DFT results

At the RPBE level, tungsten (Pm-3n) (A15, tension ∥ [100], all other σ_ij = 0) (remark: past the first instability in r2SCAN) shows a true tensile stress (at 30% tensile strain) of 44.6 GPa, a true tensile stress (at 32.5% tensile strain) of 44.5 GPa, a true tensile stress (at 35% tensile strain) of 44.2 GPa and a true tensile stress (at 37.5% tensile strain) of 43.7 GPa. At the RPBE level, palladium monosilicide (Pnma) (MnP structure with b < a < c, under uniaxial tensile stress in the [001] direction) shows a true tensile stress (at 15% tensile strain) of 9.76 GPa, a true tensile stress (at 16.2% tensile strain) of 9.60 GPa and a true tensile stress (at 17.5% tensile strain) of 9.39 GPa. At the DFT-r2SCAN level, a periodically ordered alloy containing 1 Si_Cu per 16 Cu lattice sites in copper (Fm-3m) (neutral Cu15Si cell with Im-3m symmetry, [110] tension, lateral contraction and shears free to relax) shows a true tensile stress (at 1% tensile strain) of 1.41 GPa, a true tensile stress (at 2.5% tensile strain) of 3.07 GPa, a true tensile stress (at 5% tensile strain) of 4.71 GPa, a true tensile stress (at 6.2% tensile strain) of 5.03 GPa, a true tensile stress (at 6.9% tensile strain) of 5.05 GPa and a true tensile stress (at 7.5% tensile strain) of 5.03 GPa. At the RPBE level, an ordered alloy with Bi on 1 of 16 Mo sites in Mo (Im-3m) (neutral Mo15Bi cell of symmetry Pm-3m, in tension along [100], other stresses relaxed) shows a true tensile stress (at 15% tensile strain) of 18.5 GPa and a true tensile stress (at 17.5% tensile strain) of 16.7 GPa. At the DFT-r2SCAN level, nickel trialuminide (Pnma) (D0_11 (Fe3C-type), axes ordered c < a < b, [100] tensile loading, lateral stresses relaxed to zero) shows a true tensile stress (at 1% tensile strain) of 1.72 GPa, a true tensile stress (at 2.5% tensile strain) of 4.32 GPa, a true tensile stress (at 5% tensile strain) of 8.25 GPa, a true tensile stress (at 7.5% tensile strain) of 11.4 GPa, a true tensile stress (at 10% tensile strain) of 13.0 GPa and a true tensile stress (at 12.5% tensile strain) of 13.3 GPa. According to DFT-PBEsol, Co (P63/mmc) (in tension along [2-1-13], other stresses relaxed) has a true tensile stress (at 1% tensile strain) of 3.19 GPa, a true tensile stress (at 2.5% tensile strain) of 7.50 GPa, a true tensile stress (at 5% tensile strain) of 13.6 GPa and a true tensile stress (at 7.5% tensile strain) of 17.7 GPa. At the DFT-PBEsol level, zirconium trialuminide (I4/mmm) (D0₂₃ structure, uniaxial tension along [110], all other stresses relaxed) shows a true tensile stress (at 1% tensile strain) of 2.29 GPa, a true tensile stress (at 2.5% tensile strain) of 5.33 GPa, a true tensile stress (at 5% tensile strain) of 9.53 GPa, a true tensile stress (at 7.5% tensile strain) of 12.7 GPa, a true tensile stress (at 10% tensile strain) of 14.8 GPa and a true tensile stress (at 12.5% tensile strain) of 16.2 GPa. At the rev-vdW-DF2 level, boron nitride (P63/mmc) (layered hexagonal polymorph under tensile loading along [10-10], other stresses relaxed) shows a true tensile stress (at 1% tensile strain) of 8.20 GPa, a true tensile stress (at 2.5% tensile strain) of 19.9 GPa, a true tensile stress (at 5% tensile strain) of 38.0 GPa, a true tensile stress (at 7.5% tensile strain) of 53.8 GPa, a true tensile stress (at 10% tensile strain) of 67.3 GPa and a true tensile stress (at 12.5% tensile strain) of 77.4 GPa. At the RPBE level, Ru (Fm-3m) (in tension along [221], other stresses relaxed) (remark: past the first instability in r2SCAN) shows a true tensile stress (at 17.5% tensile strain) of 35.7 GPa. At the DFT-r2SCAN level, NbC (Fm-3m) (in tension along [100], other stresses relaxed) (remark: past the first instability in r2SCAN) shows a true tensile stress (at 7.5% tensile strain) of 31.2 GPa, a true tensile stress (at 10% tensile strain) of 36.0 GPa, a true tensile stress (at 12.5% tensile strain) of 38.7 GPa, a true tensile stress (at 15% tensile strain) of 39.8 GPa, a true tensile stress (at 17.5% tensile strain) of 39.8 GPa and a true tensile stress (at 20% tensile strain) of 39.0 GPa. According to RPBE, gallium antimonide (F-43m) (uniaxial strain ⊥ (110), zero transverse strain) has a true tensile stress (at 1.2% tensile strain) of 0.93 GPa, a true tensile stress (at 3% tensile strain) of 2.21 GPa, a true tensile stress (at 6% tensile strain) of 4.00 GPa, a true tensile stress (at 9% tensile strain) of 5.43 GPa, a true tensile stress (at 12% tensile strain) of 6.53 GPa and a true tensile stress (at 15% tensile strain) of 7.32 GPa. According to DFT-r2SCAN, titanium diboride (P6/mmm) (AlB2 structure, under uniaxial tensile stress along [0001]) (remark: past the first instability in r2SCAN) has a true tensile stress (at 27.5% tensile strain) of 62.2 GPa, a true tensile stress (at 30% tensile strain) of 63.2 GPa, a true tensile stress (at 32.5% tensile strain) of 63.6 GPa, a true tensile stress (at 35% tensile strain) of 63.3 GPa, a true tensile stress (at 37.5% tensile strain) of 62.5 GPa and a true tensile stress (at 40% tensile strain) of 61.3 GPa. According to DFT-PBEsol, vanadium aluminum carbide (P63/mmc) (MAX phase, [2-1-10] uniaxial tension, transverse stresses relaxed) has a true tensile stress (at 1% tensile strain) of 3.12 GPa, a true tensile stress (at 2.5% tensile strain) of 7.45 GPa, a true tensile stress (at 5% tensile strain) of 13.9 GPa, a true tensile stress (at 7.5% tensile strain) of 19.2 GPa, a true tensile stress (at 10% tensile strain) of 23.6 GPa and a true tensile stress (at 12.5% tensile strain) of 27.0 GPa. At the RPBE level, Mo5Si3 (I4/mcm) (W5Si3-type structure, in tension along [001], other stresses relaxed) (remark: past the first instability in r2SCAN) shows a true tensile stress (at 40% tensile strain) of 27.4 GPa, a true tensile stress (at 42.5% tensile strain) of 27.1 GPa and a true tensile stress (at 45% tensile strain) of 26.5 GPa. According to optB88-vdW, gallium(II) sulfide (P63/mmc) (β-GaS type, [0001] tension, other stress components relaxed) has a true tensile stress (at 10% tensile strain) of 1.36 GPa and a true tensile stress (at 12.5% tensile strain) of 1.31 GPa. At the DFT-PBEsol level, aluminum nitride (F-43m) (under [111] uniaxial tensile stress) shows a true tensile stress (at 1% tensile strain) of 4.14 GPa, a true tensile stress (at 2.5% tensile strain) of 10.2 GPa, a true tensile stress (at 5% tensile strain) of 19.7 GPa, a true tensile stress (at 7.5% tensile strain) of 28.2 GPa, a true tensile stress (at 10% tensile strain) of 35.2 GPa and a true tensile stress (at 12.5% tensile strain) of 39.9 GPa. At the DFT-PBEsol level, ceria (Fm-3m) (fluorite structure, uniaxial tension along [100], all other stress components relaxed) (remark: past the first instability in r2SCAN) shows a true tensile stress (at 37.5% tensile strain) of 73.3 GPa, a true tensile stress (at 40% tensile strain) of 74.7 GPa, a true tensile stress (at 42.5% tensile strain) of 75.7 GPa, a true tensile stress (at 45% tensile strain) of 76.2 GPa, a true tensile stress (at 47.5% tensile strain) of 76.4 GPa and a true tensile stress (at 50% tensile strain) of 76.2 GPa. According to DFT-r2SCAN, RuSi (Pm-3m) (under a constant hydrostatic tension of 2 GPa, in tension along [100], other stresses relaxed, stress and strain counted from the hydrostatic state) has a true tensile stress (at 1% tensile strain) of 4.53 GPa, a true tensile stress (at 2.5% tensile strain) of 10.8 GPa, a true tensile stress (at 5% tensile strain) of 20.0 GPa and a true tensile stress (at 7.5% tensile strain) of 26.2 GPa. At the RPBE level, titanium aluminide (P4/mmm) (L1₀ lattice, pulled along [101], remaining stresses relaxed) shows a true tensile stress (at 1% tensile strain) of 1.77 GPa, a true tensile stress (at 2.5% tensile strain) of 4.02 GPa, a true tensile stress (at 5% tensile strain) of 6.94 GPa, a true tensile stress (at 7.5% tensile strain) of 9.27 GPa, a true tensile stress (at 10% tensile strain) of 10.9 GPa and a true tensile stress (at 12.5% tensile strain) of 12.0 GPa. At the DFT-PBEsol level, a periodically ordered alloy containing 1 P_Ge per 16 Ge lattice sites in germanium (Fd-3m) (neutral Ge15P supercell, space group R3m, uniaxial tension along [111], all other stress components relaxed) shows a true tensile stress (at 15% tensile strain) of 11.5 GPa, a true tensile stress (at 17.5% tensile strain) of 11.9 GPa, a true tensile stress (at 20% tensile strain) of 11.7 GPa and a true tensile stress (at 22.5% tensile strain) of 10.6 GPa. At the DFT-PBEsol level, tantalum trialuminide (I4/mmm) (D0₂₂-type, tensile strain along [111] with all other stress components relaxed) shows a true tensile stress (at 1% tensile strain) of 2.57 GPa, a true tensile stress (at 2.5% tensile strain) of 6.10 GPa, a true tensile stress (at 5% tensile strain) of 11.1 GPa, a true tensile stress (at 7.5% tensile strain) of 15.2 GPa, a true tensile stress (at 10% tensile strain) of 18.1 GPa and a true tensile stress (at 12.5% tensile strain) of 19.8 GPa. At the DFT-PBEsol level, barium fluoride (Fm-3m) (fluorite structure, uniaxial tension along [100], all other stress components relaxed) shows a true tensile stress (at 15% tensile strain) of 11.2 GPa. At the RPBE level, ruthenium aluminide (Pm-3m) (under [210] uniaxial tensile stress) shows a true tensile stress (at 1% tensile strain) of 2.38 GPa, a true tensile stress (at 2.5% tensile strain) of 5.73 GPa, a true tensile stress (at 5% tensile strain) of 10.8 GPa, a true tensile stress (at 7.5% tensile strain) of 15.1 GPa, a true tensile stress (at 10% tensile strain) of 18.8 GPa and a true tensile stress (at 12.5% tensile strain) of 21.8 GPa. At the DFT-r2SCAN level, titanium trialuminide (I4/mmm) (D0₂₂-type, tensile strain along [001] with all other stress components relaxed) shows a true tensile stress (at 1% tensile strain) of 2.19 GPa, a true tensile stress (at 2.5% tensile strain) of 5.35 GPa, a true tensile stress (at 5% tensile strain) of 10.2 GPa, a true tensile stress (at 7.5% tensile strain) of 14.4 GPa, a true tensile stress (at 10% tensile strain) of 17.9 GPa and a true tensile stress (at 12.5% tensile strain) of 20.8 GPa. According to RPBE, IrAl3 (P63/mmc) (Na3As structure, under uniaxial tensile stress along [2-1-10]) (remark: past the first instability in r2SCAN) has a true tensile stress (at 5% tensile strain) of 5.72 GPa, a true tensile stress (at 7.5% tensile strain) of 9.31 GPa, a true tensile stress (at 10% tensile strain) of 12.5 GPa, a true tensile stress (at 12.5% tensile strain) of 15.0 GPa, a true tensile stress (at 15% tensile strain) of 16.9 GPa and a true tensile stress (at 17.5% tensile strain) of 17.8 GPa. At the DFT-r2SCAN level, Pd2Al3 (P-3m1) (D5₁₃ structure, uniaxial tension along [2-1-10], all other stress components relaxed) shows a true tensile stress (at 1% tensile strain) of 1.88 GPa, a true tensile stress (at 2.5% tensile strain) of 4.58 GPa, a true tensile stress (at 5% tensile strain) of 8.72 GPa, a true tensile stress (at 7.5% tensile strain) of 12.4 GPa, a true tensile stress (at 10% tensile strain) of 15.6 GPa and a true tensile stress (at 12.5% tensile strain) of 18.0 GPa. At the DFT-PBEsol level, zirconium nitride (Fm-3m) (constant hydrostatic P = −2 GPa, tension ∥ [111], other σ_ij relaxed, σ and ε referenced to the state under P alone) (remark: past the first instability in r2SCAN) shows a true tensile stress (at 35% tensile strain) of 86.7 GPa, a true tensile stress (at 37.5% tensile strain) of 88.7 GPa, a true tensile stress (at 40% tensile strain) of 89.9 GPa, a true tensile stress (at 42.5% tensile strain) of 90.5 GPa, a true tensile stress (at 45% tensile strain) of 89.8 GPa and a true tensile stress (at 47.5% tensile strain) of 88.1 GPa. At the DFT-r2SCAN level, titanium dioxide (I41/amd) (anatase structure, uniaxial tension along [001], all other stress components relaxed) (remark: past the first instability in r2SCAN) shows a true tensile stress (at 17.5% tensile strain) of 16.6 GPa, a true tensile stress (at 20% tensile strain) of 17.6 GPa, a true tensile stress (at 22.5% tensile strain) of 17.8 GPa and a true tensile stress (at 25% tensile strain) of 17.3 GPa. At the DFT-PBEsol level, a periodically ordered alloy containing 1 Se_As per 8 As lattice sites in gallium arsenide (F-43m) (neutral Ga8As7Se supercell, space group F-43m, uniaxial tension along [111], all other stress components relaxed) shows a true tensile stress (at 1% tensile strain) of 0.79 GPa, a true tensile stress (at 2.5% tensile strain) of 2.12 GPa, a true tensile stress (at 5% tensile strain) of 4.32 GPa, a true tensile stress (at 7.5% tensile strain) of 6.47 GPa, a true tensile stress (at 10% tensile strain) of 8.35 GPa and a true tensile stress (at 12.5% tensile strain) of 9.75 GPa. At the DFT-PBEsol level, silicon (P63/mmc) (hexagonal-diamond structure, in tension along [2-1-10], other stresses relaxed) shows a true tensile stress (at 21.2% tensile strain) of 16.7 GPa. According to DFT-PBEsol, cadmium sulfide (F-43m) (under [100] uniaxial tensile stress) has a true tensile stress (at 15% tensile strain) of 6.34 GPa, a true tensile stress (at 17.5% tensile strain) of 7.78 GPa, a true tensile stress (at 20% tensile strain) of 9.31 GPa and a true tensile stress (at 22.5% tensile strain) of 10.9 GPa. At the rev-vdW-DF2 level, tin monoxide (P4/nmm) (litharge structure, in tension along [001], other stresses relaxed) shows a true tensile stress (at 10% tensile strain) of 1.55 GPa, a true tensile stress (at 12.5% tensile strain) of 1.66 GPa, a true tensile stress (at 15% tensile strain) of 1.67 GPa, a true tensile stress (at 17.5% tensile strain) of 1.66 GPa and a true tensile stress (at 20% tensile strain) of 1.63 GPa.